Q: What does DFT (PBEsol) give for tetragonal perovskite SrTaNO2 (ε_biax = +1.2% in the (001) plane)?
A: The electron effective mass is 0.44 electron masses.

Task: estimate the DFT (PBEsol) result for tetragonal CsKGe2Cl6 (P4/mmm, no. 123) (in the unit cell of CsRbGe2Cl6) (remark: doubtful: the result may have an error that comes from the set-up or the analysis).
Answer: electron effective mass 0.13 electron masses

Q: What does DFT (PBE) give for monoclinic La2YLuO6 (Pm, no. 6)?
A: The electron effective mass is 1.35 electron masses.

Q: What does r2SCAN+D3(BJ) give for In3GaTe2S2 (P3m1) (+0.75% biaxial strain in the (0001) plane)?
A: The electron effective mass is 0.14 electron masses.